HSE06 on r2SCAN geometries run on InGaZnO4 in the amorphous state, In atom (neighbours O at 2.07, 2.07, 2.10, 2.12 and 2.48 Å; nearest metal In at 2.98 Å; 2.34 Å from the defect) at interstitial H (charge +1; as a hydroxyl; nearest metals In at 2.3 Å, Ga at 2.4 Å, In at 2.5 Å, Ga at 2.6 Å and Ga at 2.9 Å) (remark: such values missed their lab check, which had only other elements; a learned potential made the glass) finished: quadrupole coupling C_Q of ¹¹⁵In = -258 MHz, field-gradient asymmetry η = 0.37